DFT results

With r2SCAN-D4//ωB97X-D3(BJ), we obtain for the dissociative attachment process e + CuClBr → Cl + CuBr⁻ in the gas phase (remark: not checked against measurements; the double hybrid and the other functionals disagree) a 0 K thermochemical limit for the reaction of 1.64 eV. With r2SCAN+rVV10, we obtain for wurtzite Al0.67Sc0.33N with Hf on 18.8% of the cation sites and compensating vacancies on 6.25% of the cation sites (stress-free, one quasi-random Al20Sc16Hf9N48 cell) an average Z*_Born(N) for directions perpendicular to c of -2.88 e and a Z*33(N), mean, with axis 3 along c of -3.37 e.